| crystal | symmetry | case | method | remark | result |
|---|---|---|---|---|---|
| wurtzite AlN alloyed with Zn and Hf at 25% and 25% of the cation sites, respectively | - | cell and ions relaxed to zero stress, single Al24Zn12Hf12N48 SQS cell | r2SCAN+rVV10 | not checked against measurements | lattice parameter a 3.277 Å; cell parameter c 5.056 Å |
| cubic magnesium monoxide | Fm-3m, No. 225 | phosphorus substitutional on oxygen (P_O), net spin moment: 1 μB for charge +2, 2 μB for charge +1 | DD-r2SCAN | one charge is never the lowest (negative U); a lower electronic state was found; such values missed their lab check | Eem for electron capture at q = +2 (vertical, if radiative) 2.30 eV; optical ionization energy (vertical) for electron detrapping from charge +1 7.82 eV; vertical optical emission energy, defect to valence band, charge +1 before capture 0.80 eV; vertical photoionisation energy for hole release from charge state +2 6.33 eV |
| bare Cu(111) | - | reaction Hf(NMe2)4 → Hf(NMe2)3* + NMe2* (Hf(NMe2)4 = tetrakis(dimethylamido)hafnium) at a full inhibitor layer of hexafluoroacetylacetone (enol) (bound by Hhfac → C5HO2F6* + ½ H2; 2.7 per nm²), less one molecule per cell,, 1.48 nm² cell, gas at 10 Pa | transition-state theory on r2SCAN+rVV10 | not checked against measurements; the inhibitors move aside, over an unknown barrier; the product can fall back, so it assumes a further step that takes 1 s; with estimated vibrations | base-10 logarithm of the per-site net rate in s⁻¹ at 150 °C, assuming no competing reactions -19.9; base-10 logarithm of the per-site net rate in s⁻¹ at 250 °C, assuming no competing reactions -19.6; base-10 logarithm of the per-site net rate in s⁻¹ at 350 °C, assuming no competing reactions -19.4 |
| tetragonal copper dialuminide | I4/mcm, No. 140 | isolated [100] nanowire with a diameter of 1.35 nm, made, 60 atoms per unit cell, composition Al40Cu20, T = 300 K, transport along the wire axis | PBEsol on rescaled r2SCAN geometries | not checked against measurements; partly reconstructed from the ideal cut; the k-mesh may miscount a channel | G_ball 8.23 G₀; specific ballistic conductance Gb/A 0.442 ×10¹⁵ S/m²; ballistic conductance per unit area relative to bulk 0.463; bulk-normalized conductivity (CRTA, same τ as bulk) 0.222 |